Crystal & Space group & System & Method & Remark & Result \\
\hline
cubic boron nitride (BN) & F$\bar{4}$3m & primary N recoil, 29.7 eV transferred to an atom coordinated to 4 B, single event, 184 atoms per cell, 0 K, initial momentum along [1 0.08 0.09], 55° off the direction to a bonded atom, N lying 3.6 Å downrange at a lateral offset of 0.5 Å & RPBE on r2SCAN geometries & not checked against measurements & maximum potential energy along the trajectory relative to the perfect crystal 25.24 eV \\
WS2 & - & recoiling S atom, 2H polytype, bonded to 3 W, 150-atom cell at 0 K, at r2SCAN+rVV10's lattice, kicked about 3° off [10-10], 65° from pointing at a bonded neighbour, on a line that passes 1.4 Å from the W atom 3.7 Å ahead, one trajectory after a recoil of 24.8 eV & r2SCAN molecular dynamics & may be off, as a trajectory didn't conserve energy well & PE at 442.53 fs, referenced to the perfect lattice 17.11 eV; PE at 664.55 fs, referenced to the perfect lattice 13.79 eV; PE at 994.27 fs, referenced to the perfect lattice 12.47 eV \\
IGZO (InGaZnO$_4$) & - & primary O recoil, layered Ga/Zn-ordered phase, axes b < a < c, first shell 1 Ga and 3 In, N = 182, 0 K, initial velocity along [1 -0.25 -0.31], 65° from the nearest neighbour bond, O atom 4.5 Å along the track at 0.7 Å impact parameter, one trajectory, recoil energy 13.1 eV & r2SCAN molecular dynamics & may be off, as a trajectory didn't conserve energy well; may depend on the k-points and the cell's size & PE at 2.68 fs, referenced to the perfect lattice 0.44 eV; PE at 4.48 fs, referenced to the perfect lattice 1.01 eV; PE at 6.29 fs, referenced to the perfect lattice 1.65 eV; PE at 8.14 fs, referenced to the perfect lattice 2.34 eV; PE at 13.02 fs, referenced to the perfect lattice 4.45 eV; PE at 18.48 fs, referenced to the perfect lattice 6.66 eV \\
MgO & Fm-3m & recoiling Mg atom, bonded to 6 O, 184-atom cell at 0 K, kicked along [-1 0.09 0.76], 37° from pointing at a bonded neighbour, on a line that passes 0.5 Å from the Mg atom 2.9 Å ahead, one trajectory after a recoil of 74 eV & r²SCAN & not checked against measurements & maximum potential energy along the trajectory relative to the perfect crystal 44.89 eV \\